Calculations on melilite-type Ba2CoSi2O7 with DSH yield a theoretical widest gap near the Fermi level of 6.931 eV, a theoretical gap between filled and empty levels of 6.931 eV and a largest spin moment on one atom of 2.748 μB.

With PBEsol, we obtain for the (11-20) surface of Pt3Ni [R-3m] (8.2 Å film) a surface energy of 2.42 J/m2.

Calculations on a Mg_In⁰ center in Mg9In2Al [P4/mmm] (48-atom cell, from the pure elements) with r2SCAN+rVV10+SOC (remark: doubtful: it includes the strain energy of another functional's geometry) yield a defect formation energy of 0.56 eV.

Calculations on a Cu_i⁰ center in Ga3PAsSb [P1] (24-atom cell, from the pure elements) with r2SCAN (remark: doubtful) yield a defect formation energy of 1.88 eV.